First-principles data

[PET-OMat-S (machine-learned potential)] Ge7SbSi16 (space group P-3m1), two solute atoms far from each other: defect–defect interaction energy (negative if attractive) = 0.267 eV